| Crystal | System | Method | Remark | Reaction enthalpy ΔH at T = 298 K [eV] |
|---|---|---|---|---|
| the reaction Rh(cod)Cp(g) + 1/2 CH3CH(CH3)OH(g) → Rh(s) + cod(g) + CpH(g) + 1/2 CH3C(CH3)O(g) | cod: 1,5-cyclooctadiene | ωB97M(2) with measured sublimation enthalpies | the same calculation in ωB97M-V missed its lab check | 0.89 |
| overall ALD reaction Mo(CH2CHCHCH2)3(g) + 12 NH3(g) → Mo(s) + 12 HCN(g) + 21 H2(g) | - | CCSD(T) with measured sublimation enthalpies | - | 18.37 |
| reaction Ni(CH2CHCH2)2(g) + 2 SiH3CH3(g) → NiSi2(s) + 2 CH3CHCH2(g) + H2(g) + 2 CH4(g) | - | ωB97M(2) with measured sublimation enthalpies and rev-vdW-DF2's formation energy of the solid | the same calculation in ωB97M-V missed its lab check | -2.31 |
| reaction Ru(acac)2(CO)2(g) + 3 HCHO(g) → Ru(s) + 3 C2H2(g) + 9 CO(g) + 7 H2(g) | acac: acetylacetonate | ωB97M(2) with measured sublimation enthalpies | the same calculation in ωB97M-V missed its lab check | 12.22 |
| the reaction Ti(CH3)Cl3(g) + 5 Al(CH3)2Cl(g) + 7/2 H2(g) → TiAl(s) + 4 Al(CH3)Cl2(g) + 7 CH4(g) | - | CCSD(T) with measured sublimation enthalpies and rev-vdW-DF2's formation energy of the solid | - | -4.73 |
| reaction Ir(cod)Cp(g) + 5/11 (CH3)3CNH2(g) → Ir(s) + 1.795 cod(g) + 5/11 HCN(g) | cod: 1,5-cyclooctadiene | ωB97M-V with measured sublimation enthalpies | this method missed its lab check | 0.82 |
| the reaction Ta(CH3O)5(g) + 2 SiH3N(CH3)2(g) → TaSi2(s) + 2 CH3NCH2(g) + 5 CO(g) + 23/2 H2(g) | - | ωB97M(2) with measured sublimation enthalpies and rev-vdW-DF2's formation energy of the solid | the same calculation in ωB97M-V missed its lab check | 10.02 |
| the reaction Ti(C6H6)2(g) + 3 AlH3(N(CH3)3)(g) → Al3Ti(s) + C6H6(g) + 3 N(CH3)3(g) + 9/4 C2H4(g) + 3/2 CH4(g) | - | ωB97M-V with measured sublimation enthalpies and rev-vdW-DF2's formation energy of the solid | this method missed its lab check | -2.79 |
| reaction MoO2Cl2(g) + 5/2 Si2H6(g) → MoSi2(s) + SiCl2(g) + 2 SiO(g) + 15/2 H2(g) | - | ωB97M(2) with measured sublimation enthalpies and rev-vdW-DF2's formation energy of the solid | the same calculation in ωB97M-V missed its lab check | -0.08 |
| reaction 9/2 [Cu(Me-amd)]2(g) + 13 Al(CH3)3(g) → Cu9Al4(s) + 9 Al(Me-amd)(CH3)2(g) + 21 CH3(g) | Me-amd: N,N'-dimethylacetamidinate | ωB97M-V with measured sublimation enthalpies and rev-vdW-DF2's formation energy of the solid | this method missed its lab check | 15.87 |
| reaction 2 Ni(CH2CHCH2)2(g) + 3 Al(CH3)3(g) → Ni2Al3(s) + 21/2 C2H2(g) + 13 H2(g) | - | ωB97M(2) with measured sublimation enthalpies and rev-vdW-DF2's formation energy of the solid | the same calculation in ωB97M-V missed its lab check | 22.92 |